Calculated properties

barium iron lead oxide Ba2FePbO6 in Fm-3m, pressure: 6 GPa by HSE12s (remark: not the ground state) => calculated energy gap 0.00 eV
ε-Ti2N in P42/mnm, -1.2% biaxial strain in the (110) plane by r²SCAN+rVV10 => calculated energy gap 0.00 eV
sodium lithium sulfide Na3LiS4 in Amm2 by DFT-r2SCAN => calculated energy gap 2.19 eV
Ga3Al3P4N2 in P3m1 by DFT-PBEsol => calculated energy gap 0.00 eV
indium vanadium oxide InVO4 in Cmcm, (001) plane strained biaxially by +1% by DD-r²SCANH => calculated energy gap 6.00 eV
vanadium lead carbide V3PbC in Cmcm, pressure: 8 GPa by DFT-PBEsol => calculated energy gap 0.00 eV
Ta-V compound TaV5 in P-3m1 by DFT (LDA) => calculated energy gap 0.00 eV
Cd2HgC3N6 in C2/m by GLLB-SC => calculated energy gap 2.50 eV
In4NPBi2 in P3m1 by DFT-HSE06 => calculated energy gap 0.00 eV
V-Fe-Co-Ga compound VFeCoGa in F-43m, under uniaxial strain of -1.6% in the [001] direction by WC => calculated energy gap 0.00 eV
Si7C6Ge in R3m, pressure: 3 GPa by rev-vdW-DF2 => calculated energy gap 0.00 eV
ZrSnSe2Te2 in P-3m1, on the lattice of ZrPtSe2Te2 by r²SCAN+rVV10 => calculated energy gap 0.00 eV
zirconium zinc cadmium oxide Zr4ZnCdO in P-1 by SOGGA => calculated energy gap 0.00 eV
scandium indium sulfide Sc2InS in R-3m by DFT-PBEsol => calculated energy gap 0.00 eV
C12H14N4O6Zn in P-1, pressure: 1 GPa by DSH => calculated energy gap 5.97 eV
Ta-Au compound TaAu5 in P4/mmm by TM => calculated energy gap 0.00 eV
Ag-Pd-Al compound Ag2PdAl3 in P3m1 by DFT (LDA) => calculated energy gap 0.00 eV
C22H12S2 in P1 by r²SCAN0 => calculated energy gap 2.48 eV
WV2Se4Te2 in P3m1, FM ordering by r²SCAN+D3(BJ) => calculated energy gap 0.00 eV
Mg-Ir-Ga compound MgIr2Ga2 in P4/mbm, pressure: 3 GPa by DFT-HSE06 => calculated energy gap 0.00 eV
Mn3FePt4 in P4/mmm by optB88-vdW (remark: not the ground state) => calculated energy gap 0.00 eV
Ge2SeTe, two-dimensional crystal by DFT-HSE06 => calculated energy gap 0.91 eV
nickel sulfide NiS2 in P63mc, -3.6% strain along [11-20], no Poisson relaxation by HISS => calculated energy gap 0.00 eV; vs experiment: unstrained NiS2 (pyrite, Pa-3): band gap = 0.3 eV
Hf3S4SeTe in P3m1, (0001) plane strained biaxially by +1.6% by HSE06+D3(BJ) => calculated energy gap 0.00 eV